DFT results

Within DFT-HSE06, the tetragonal Ge<sub>2</sub>O<sub>7</sub>Y<sub>2</sub> (100) surface (terminated by O (out of YGeO<sub>2</sub>), with a half-occupied layer of O, a half-occupied layer of O, YGeO (out of YGeO<sub>2</sub>) and Y beneath, from the bulk band edges) is found to have an electron affinity (EA) of 2.9 eV. the H<sub>2</sub>O<sub>2</sub>PRb (210) surface (space group Pnma) (H-terminated, with O beneath, from the bulk band edges) was studied in DFT-HSE06, where its electron affinity (EA) equals 0.3 eV. Within DFT-HSE06, the orthorhombic perovskite GaLaO<sub>3</sub> (100) surface (O-terminated, with LaGaO beneath, from the bulk band edges) is found to have an electron affinity (EA) of 1.9 eV. the Be<sub>2</sub>CuGaSe<sub>4</sub> (110) surface (space group I-42m) (Be<sub>2</sub>Se<sub>2</sub>-terminated, with CuGaSe<sub>2</sub> beneath, from the bulk band edges) was studied in DFT-HSE06, where its electron affinity (EA) equals 3.3 eV. Within r²SCAN+rVV10, the PbSnTe<sub>2</sub> (10-14) surface (space group R3m) (Te-terminated, with Sn beneath, from the bulk band edges) is found to have an electron affinity (EA) of 4.6 eV. Within DFT-r2SCAN, the (021) surface of AgZn3InS5 (space group P1) (ending in AgZn3InS4 over S, from the bulk band edges) is found to have an electron affinity (EA) of 4.3 eV. Within DFT-HSE06, the (10-1) surface of C7H3NO4Pb (space group P21/c) (ending in H (out of OH2) over O (out of CO), CH, C, O, half a plane of Pb2C4, O, C (out of CO), C, OH (out of OH2) and N, from the bulk band edges) is found to have an electron affinity (EA) of 2.7 eV. the PbSe<sub>2</sub> (111) surface (space group Pa-3) (terminated by a half-occupied layer of Pb, with Se beneath, from the bulk band edges) was studied in DFT-HSE06, where its electron affinity (EA) equals 2.7 eV. the Ba<sub>2</sub>FeO<sub>6</sub>Ta (110) surface (space group Fm-3m) (terminated by a half-occupied layer of O, with Ba<sub>2</sub>FeTaO<sub>2</sub> beneath, from the bulk band edges) was studied in r²SCAN+U, where its electron affinity (EA) equals 3.9 eV. the CoSe<sub>4</sub>V<sub>2</sub> (20-1) surface (space group C2/m) (Se-terminated, with VSe beneath, from the bulk band edges) was studied in DFT-r2SCAN, where its electron affinity (EA) equals 5.0 eV. The (101) surface of MgZnSi2As4 (space group I-4) (ending in half a plane of As over Mg, from the bulk band edges) was studied in DFT-r2SCAN, where its electron affinity (EA) equals 3.2 eV. Within DFT-r2SCAN, the B<sub>3</sub>H<sub>3</sub>O<sub>7</sub>Zn (100) surface (space group P2<sub>1</sub>/c) (O-terminated, with BH beneath, from the bulk band edges) is found to have an electron affinity (EA) of 2.4 eV. Within DFT-r2SCAN, the CdO<sub>2</sub>Zn (110) surface (space group Pna2<sub>1</sub>) (ZnO-terminated, with ZnO beneath, from the bulk band edges) is found to have an electron affinity (EA) of 5.9 eV. Within r²SCAN+rVV10, the (210) surface of Cd3BeSe4 (space group P-43m) (ending in Se over CdBe, from the bulk band edges) is found to have an electron affinity (EA) of 4.9 eV. Within DFT-r2SCAN, the double perovskite Ba<sub>2</sub>InO<sub>6</sub>Ta (100) surface (InTaO<sub>4</sub>-terminated, with O beneath, from the bulk band edges) is found to have an electron affinity (EA) of 1.4 eV. the AlGa<sub>7</sub>O<sub>12</sub> (001) surface (space group P-1) (O-terminated, with 2 Ga, O and O beneath, from the bulk band edges) was studied in DFT-r2SCAN, where its electron affinity (EA) equals 4.2 eV.